DFT results

DFT (r2SCAN) run on V2Fe4BeSi(001) (P4/mmm), without spin polarization finished: γ_surf = 3.96 J/m2
r2SCAN+rVV10 run on Ir3BSb (P-1) finished: mass per unit volume = 15.16 g/cm^3, ΔE vs. competing phases = 101 meV atom⁻¹, cohesive energy = 6.52 eV per atom, total density of states (TDOS) at EF = 0.43 per eV per atom
DFT (r2SCAN) run on LiCo2Rh (Pm) (remark: the magnetic order is undecided) finished: maximum atomic magnetic moment μ_max = 2.03 μ_B, Js = 0.99 T, abs(P(EF)) = 51 %, FM stabilisation energy against the most favourable competing order = 0.0 meV per magnetic atom
DFT (r2SCAN) run on NiAs-type IrSn (P63/mmc), (10-10) surface finished: WF = 4.50 eV
PBEsol+DMFT at 600 K with a fixed double counting, paramagnetic run on ThFe2GeC (Cmcm), double counting: fixed, bands: pbesol, kelvin: 600 finished: DMFT spectral gap in the paramagnetic state = 0.0 eV, DMFT mass enhancement = 1.40, γ_DMFT per f.u. = 12.1 mJ/(mol K²), maximum persistent local magnetic moment along one axis in the paramagnetic state (DMFT) = 0.30 μ_B, largest DMFT instantaneous on-site magnetic moment (z component) = 1.80 μ_B
r2SCAN+DMFT at 600 K with a fixed double counting, paramagnetic run on TiMn2GaC2 (P63/mmc), double counting: fixed, bands: r2scan, kelvin: 600 finished: DMFT spectral gap in the paramagnetic state = 0.0 eV, maximum persistent local magnetic moment along one axis in the paramagnetic state (DMFT) = 1.26 μ_B, largest DMFT instantaneous on-site magnetic moment (z component) = 2.25 μ_B
DFT (r2SCAN) run on Mn2RhPt (I4/mmm) finished: ΔEf = -0.60 eV per atom
r2SCAN+rVV10 run on CeScCdH7 (C2/m) (remark: the magnetic order is undecided) finished: net magnetic moment μ = 0.10 μB/atom
DFT (r2SCAN) run on MnGa2Si3 (P2) finished: net magnetic moment μ = 0.04 μB/atom
DFT (r2SCAN) run on MgBe2H6(11-1) (C2/c) finished: γ_surf = 0.27 J/m2
DFT (r2SCAN) run on Be13Si3B6C2 (P-4m2) finished: shear modulus = 195 GPa, Young modulus = 425 GPa
r2SCAN+U run on ZnNi2ZrO5 (Pc) finished: mass per unit volume = 6.21 g/cm^3, ΔE vs. competing phases = 60 meV atom⁻¹